Computed values

When hexagonal YAu2Al (P6_3/mmc, No. 194) is calculated with r²SCAN, the interband contribution to ε2 at 0.5 eV is 32, the interband contribution to ε2 at 0.75 eV is 50, the interband contribution to ε2 at 1 eV is 44, the interband contribution to ε2 at 1.25 eV is 27, the interband contribution to ε2 at 1.5 eV is 13 and the interband contribution to ε2 at 2 eV is 11. We ran r²SCAN on ScNiCu2 (I4/mmm) and found that its interband contribution to ε2 at 3 eV is 20 and its interband contribution to ε2 at 5 eV is 8.1. We ran r²SCAN on orthorhombic TaFeNiIr (Pmmm, No. 47) and found that its interband contribution to ε2 at 0.5 eV is 33, its interband contribution to ε2 at 0.75 eV is 30, its interband contribution to ε2 at 1 eV is 30, its interband contribution to ε2 at 1.25 eV is 30, its interband contribution to ε2 at 1.5 eV is 31 and its interband contribution to ε2 at 2 eV is 40. We ran r²SCAN on ScMgNi2 (P4/mmm) and found that its interband contribution to ε2 at 3 eV is 13 and its interband contribution to ε2 at 5 eV is 6.7. When orthorhombic TaNbZn (Cmme, No. 67) is calculated with r²SCAN, the interband contribution to ε2 at 3 eV is 18 and the interband contribution to ε2 at 5 eV is 12. When VMoFe2 (P4/mmm) is calculated with r²SCAN, the interband contribution to ε2 at 3 eV is 22 and the interband contribution to ε2 at 5 eV is 10. We ran r²SCAN on orthorhombic La2AgAu (Pmc2_1, No. 26) and found that its interband contribution to ε2 at 0.5 eV is 75, its interband contribution to ε2 at 0.75 eV is 56, its interband contribution to ε2 at 1 eV is 43, its interband contribution to ε2 at 1.25 eV is 34, its interband contribution to ε2 at 1.5 eV is 23 and its interband contribution to ε2 at 2 eV is 13. We ran r²SCAN on LaMgAuGa (F-43m) and found that its interband contribution to ε2 at 0.5 eV is 17, its interband contribution to ε2 at 0.75 eV is 24, its interband contribution to ε2 at 1 eV is 36, its interband contribution to ε2 at 1.25 eV is 48, its interband contribution to ε2 at 1.5 eV is 33 and its interband contribution to ε2 at 2 eV is 14. We ran r2SCAN+rVV10 on monoclinic Sn3AsTeSe (P2_1/m, No. 11) and found that its interband contribution to ε2 at 0.5 eV is 35, its interband contribution to ε2 at 0.75 eV is 18, its interband contribution to ε2 at 1 eV is 14, its interband contribution to ε2 at 1.25 eV is 16, its interband contribution to ε2 at 1.5 eV is 25 and its interband contribution to ε2 at 2 eV is 33. We ran r²SCAN on orthorhombic La3Zn2In3 (Immm, No. 71) and found that its interband contribution to ε2 at 3 eV is 12 and its interband contribution to ε2 at 5 eV is 7.0. When tetragonal TmRh2Ge2 (I4/mmm, No. 139) is calculated with r²SCAN, the interband contribution to ε2 at 0.5 eV is 47, the interband contribution to ε2 at 0.75 eV is 39, the interband contribution to ε2 at 1 eV is 30, the interband contribution to ε2 at 1.25 eV is 24, the interband contribution to ε2 at 1.5 eV is 20 and the interband contribution to ε2 at 2 eV is 16. When hexagonal Zr3ZnC2 (P6_3/mmc, No. 194) is calculated with r²SCAN, the interband contribution to ε2 at 0.5 eV is 65, the interband contribution to ε2 at 0.75 eV is 39, the interband contribution to ε2 at 1 eV is 32, the interband contribution to ε2 at 1.25 eV is 24, the interband contribution to ε2 at 1.5 eV is 17 and the interband contribution to ε2 at 2 eV is 7.4. When orthorhombic Y3Pd4Sn4 (Immm, No. 71) is calculated with r²SCAN, the interband contribution to ε2 at 0.5 eV is 43, the interband contribution to ε2 at 0.75 eV is 35, the interband contribution to ε2 at 1 eV is 34, the interband contribution to ε2 at 1.25 eV is 23, the interband contribution to ε2 at 1.5 eV is 20 and the interband contribution to ε2 at 2 eV is 15. When SrZnGa2Ge (Imm2) is calculated with r²SCAN, the interband contribution to ε2 at 0.5 eV is 56, the interband contribution to ε2 at 0.75 eV is 23, the interband contribution to ε2 at 1 eV is 18, the interband contribution to ε2 at 1.25 eV is 15, the interband contribution to ε2 at 1.5 eV is 21 and the interband contribution to ε2 at 2 eV is 25. When tetragonal Sr3Cd8Ge4 (I4/mmm, No. 139) is calculated with r²SCAN, the interband contribution to ε2 at 0.5 eV is 15, the interband contribution to ε2 at 0.75 eV is 11, the interband contribution to ε2 at 1 eV is 16, the interband contribution to ε2 at 1.25 eV is 28, the interband contribution to ε2 at 1.5 eV is 24 and the interband contribution to ε2 at 2 eV is 18. We ran r²SCAN on tetragonal TiTaPdCu (P4mm, No. 99) and found that its interband contribution to ε2 at 3 eV is 18 and its interband contribution to ε2 at 5 eV is 10. We ran r²SCAN on orthorhombic Sr2Ir5Si4 (Fmmm, No. 69) and found that its interband contribution to ε2 at 3 eV is 8.7 and its interband contribution to ε2 at 5 eV is 6.2. When Sc3Ni2Al4 (P-6) is calculated with r²SCAN, the interband contribution to ε2 at 0.5 eV is 21, the interband contribution to ε2 at 0.75 eV is 28, the interband contribution to ε2 at 1 eV is 41, the interband contribution to ε2 at 1.25 eV is 41, the interband contribution to ε2 at 1.5 eV is 30 and the interband contribution to ε2 at 2 eV is 23. When cubic YMgCuIn (F-43m, No. 216) is calculated with r²SCAN, the interband contribution to ε2 at 0.5 eV is 13, the interband contribution to ε2 at 0.75 eV is 15, the interband contribution to ε2 at 1 eV is 24, the interband contribution to ε2 at 1.25 eV is 28, the interband contribution to ε2 at 1.5 eV is 19 and the interband contribution to ε2 at 2 eV is 12. We ran r²SCAN on tetragonal Fe5Co3 (P4/mmm, No. 123) and found that its interband contribution to ε2 at 3 eV is 18 and its interband contribution to ε2 at 5 eV is 4.8. When hexagonal BaCu2In (P6_3/mmc, No. 194) is calculated with r²SCAN, the interband contribution to ε2 at 0.5 eV is 37, the interband contribution to ε2 at 0.75 eV is 23, the interband contribution to ε2 at 1 eV is 24, the interband contribution to ε2 at 1.25 eV is 15, the interband contribution to ε2 at 1.5 eV is 12 and the interband contribution to ε2 at 2 eV is 10. When Y6RuTe2 (P-62m) is calculated with r2SCAN+rVV10, the interband contribution to ε2 at 0.5 eV is 74, the interband contribution to ε2 at 0.75 eV is 46, the interband contribution to ε2 at 1 eV is 31, the interband contribution to ε2 at 1.25 eV is 23, the interband contribution to ε2 at 1.5 eV is 19 and the interband contribution to ε2 at 2 eV is 13. We ran r²SCAN on tetragonal Hf2RhZn (P4/mmm, No. 123) and found that its interband contribution to ε2 at 0.5 eV is 59, its interband contribution to ε2 at 0.75 eV is 39, its interband contribution to ε2 at 1 eV is 25, its interband contribution to ε2 at 1.25 eV is 25, its interband contribution to ε2 at 1.5 eV is 25 and its interband contribution to ε2 at 2 eV is 21. When monoclinic CaPtAuSb2 (P2_1/m, No. 11) is calculated with r²SCAN, the interband contribution to ε2 at 3 eV is 12 and the interband contribution to ε2 at 5 eV is 6.6. We ran r²SCAN on hexagonal ScNi2Cu3 (P6/mmm, No. 191) and found that its interband contribution to ε2 at 3 eV is 14 and its interband contribution to ε2 at 5 eV is 5.3. When orthorhombic Y6GeS4 (Cmcm, No. 63) is calculated with r²SCAN, the interband contribution to ε2 at 0.5 eV is 65, the interband contribution to ε2 at 0.75 eV is 38, the interband contribution to ε2 at 1 eV is 29, the interband contribution to ε2 at 1.25 eV is 21, the interband contribution to ε2 at 1.5 eV is 17 and the interband contribution to ε2 at 2 eV is 7.2. When monoclinic Zr2V4Si3C3 (C2/c, No. 15) is calculated with r²SCAN, the interband contribution to ε2 at 0.5 eV is 82, the interband contribution to ε2 at 0.75 eV is 63, the interband contribution to ε2 at 1 eV is 47, the interband contribution to ε2 at 1.25 eV is 34, the interband contribution to ε2 at 1.5 eV is 25 and the interband contribution to ε2 at 2 eV is 18. We ran r2SCAN+rVV10 on rhombohedral V2CTe2 (R-3m, No. 166) and found that its interband contribution to ε2 at 3 eV is 18 and its interband contribution to ε2 at 5 eV is 7.6. We ran r²SCAN on orthorhombic YPd (Cmcm, No. 63) and found that its interband contribution to ε2 at 0.5 eV is 20, its interband contribution to ε2 at 0.75 eV is 30, its interband contribution to ε2 at 1 eV is 25, its interband contribution to ε2 at 1.25 eV is 20, its interband contribution to ε2 at 1.5 eV is 18 and its interband contribution to ε2 at 2 eV is 14. We ran r²SCAN on orthorhombic BaRhIn2 (Cmcm, No. 63) and found that its interband contribution to ε2 at 0.5 eV is 49, its interband contribution to ε2 at 0.75 eV is 36, its interband contribution to ε2 at 1 eV is 32, its interband contribution to ε2 at 1.25 eV is 27, its interband contribution to ε2 at 1.5 eV is 16 and its interband contribution to ε2 at 2 eV is 13. We ran r²SCAN on tetragonal ZrZn2Si (P4/mmm, No. 123) and found that its interband contribution to ε2 at 0.5 eV is 23, its interband contribution to ε2 at 0.75 eV is 21, its interband contribution to ε2 at 1 eV is 16, its interband contribution to ε2 at 1.25 eV is 13, its interband contribution to ε2 at 1.5 eV is 11 and its interband contribution to ε2 at 2 eV is 19. We ran r²SCAN on tetragonal TmRh2Si2 (I4/mmm, No. 139) and found that its interband contribution to ε2 at 3 eV is 9.5 and its interband contribution to ε2 at 5 eV is 7.2.